First-principles data

Q: What does GGA-PBEsol give for interstitial O at the 1/2⟨111⟩ 71° mixed dislocation in Ta [Im-3m] (Burgers vector 1/2⟨111⟩, line along ⟨111⟩, glide plane (110), one defect per 8.5 Å of line)?
A: The O nearest-neighbour distance at the dislocation core is 2.12 Å, the Löwdin charge on O at the dislocation core is -0.50 e, the distance r from the core center, most stable site is 2.8 Å and the excess Voronoi cell volume at its preferred segregation site in the solute-free core is 2.8 %.